Calculated properties

At the hybrid DFT (HSE06) level, K2Na3Au5H15 (space group I4/mmm) shows a theoretical Eg^dir of 1.33 eV.
At the hybrid DFT (HSE06) level, BiScO3 (space group R3m) shows a theoretical Eg^dir of 4.65 eV.
According to hybrid DFT (HSE06), MgAlTe₂Br (space group No. 156) has a theoretical Eg^dir of 2.03 eV.
According to hybrid DFT (HSE06), LiCuO2 (space group C2/m) has a theoretical Eg^dir of 2.77 eV.
At the hybrid DFT (HSE06) level, KBeCl₃ (space group No. 155) shows a theoretical Eg^dir of 6.93 eV, a volumetric mass density of 1.56 g/cm³ and a decomposition energy (negative if stable) of 32 meV atom⁻¹.
According to hybrid DFT (HSE06), Li₃HS (space group No. 221) has a theoretical Eg^dir of 5.77 eV.
According to hybrid DFT (HSE06), CaB2C4 (space group Amm2) has a theoretical Eg^dir of 0.33 eV, a volumetric mass density of 2.30 g/cm³ and a decomposition energy (negative if stable) of -24 meV atom⁻¹.
At the hybrid DFT (HSE06) level, TlGa(SO₄)₂ (space group No. 147) shows a theoretical Eg^dir of 6.80 eV.